Computed values

Cs2AuInBr6 [I4/mmm], on the lattice of Cs2AgInBr6 | DFT-PBE (remark: without LO-TO splitting) | highest optical phonon frequency at Γ: 196 cm^-1